First-principles data

r²SCAN run on AuSn2P (R3m, rhombohedral) finished: P 3p electron count per atom (filled states) = 3.6, occupied P 3p band center relative to the Fermi level = -3.54 eV
r2SCAN+rVV10 run on C18H10FeN6Pd (Pnnm, orthorhombic) finished: N 2p electron count per atom (filled states) = 3.5, N 2p-band center vs. VBM (occupied states) = -5.04 eV, H 1s electron count per atom (filled states) = 0.6, H 1s-band center vs. VBM (occupied states) = -7.11 eV
r²SCAN run on Mo2Ga5 (P4/mbm) finished: Mo 4d electron count per atom (filled states) = 5.5, occupied Mo 4d band center relative to the Fermi level = -2.81 eV, Ga 4s electron count per atom (filled states) = 1.0, occupied Ga 4s band center relative to the Fermi level = -7.30 eV, Ga 4p electron count per atom (filled states) = 2.0, occupied Ga 4p band center relative to the Fermi level = -4.18 eV
r2SCAN+U run on Cs2Pu2O7 (C2/m, monoclinic) finished: O 2p electron count per atom (filled states) = 4.5, O 2p-band center vs. VBM (occupied states) = -2.73 eV
r²SCAN run on Ba2Cr5S10 (P-1, triclinic) finished: Ba 5p electron count per atom (filled states) = 6.0, occupied Ba 5p band center relative to the Fermi level = -12.75 eV, Cr 3d electron count per atom (filled states) = 4.7, occupied Cr 3d band center relative to the Fermi level = -2.25 eV, S 3p electron count per atom (filled states) = 4.8, occupied S 3p band center relative to the Fermi level = -2.80 eV
r2SCAN+rVV10 run on AgMnTe2 (Ibam, orthorhombic) finished: Te 5p electron count per atom (filled states) = 4.6, occupied Te 5p band center relative to the Fermi level = -2.56 eV
r2SCAN+rVV10 run on C40H24N2Ni2O10 (P-1, triclinic) finished: N 2p electron count per atom (filled states) = 3.4, N 2p-band center vs. VBM (occupied states) = -5.04 eV, H 1s electron count per atom (filled states) = 0.7, H 1s-band center vs. VBM (occupied states) = -6.08 eV, Ni 3d electron count per atom (filled states) = 8.3, Ni 3d-band center vs. VBM (occupied states) = -1.77 eV
r²SCAN run on Sc2Zr3Fe2 (C2/m) finished: Sc 3d electron count per atom (filled states) = 1.8, occupied Sc 3d band center relative to the Fermi level = -1.37 eV, Zr 4d electron count per atom (filled states) = 3.2, occupied Zr 4d band center relative to the Fermi level = -1.73 eV, Fe 3d electron count per atom (filled states) = 6.9, occupied Fe 3d band center relative to the Fermi level = -1.87 eV
r²SCAN run on MoRhPt (Imm2) finished: Mo 4d electron count per atom (filled states) = 5.1, occupied Mo 4d band center relative to the Fermi level = -2.95 eV, Rh 4d electron count per atom (filled states) = 8.2, occupied Rh 4d band center relative to the Fermi level = -2.83 eV, Pt 5d electron count per atom (filled states) = 8.8, occupied Pt 5d band center relative to the Fermi level = -4.03 eV
r²SCAN run on La2MgAg3Al4 (P-4m2, tetragonal) finished: Al 3p electron count per atom (filled states) = 2.5, occupied Al 3p band center relative to the Fermi level = -2.13 eV
r2SCAN+U run on h-FeScO3 finished: Fe 3d electron count per atom (filled states) = 5.7, Fe 3d-band center vs. VBM (occupied states) = -5.91 eV, Sc 3d electron count per atom (filled states) = 1.1, Sc 3d-band center vs. VBM (occupied states) = -3.02 eV, O 2p electron count per atom (filled states) = 5.1, O 2p-band center vs. VBM (occupied states) = -2.91 eV
r²SCAN run on HfCuAl (Amm2) finished: Hf 5d electron count per atom (filled states) = 3.2, occupied Hf 5d band center relative to the Fermi level = -1.94 eV, Cu 3d electron count per atom (filled states) = 9.7, occupied Cu 3d band center relative to the Fermi level = -3.49 eV, Al 3p electron count per atom (filled states) = 2.5, occupied Al 3p band center relative to the Fermi level = -3.42 eV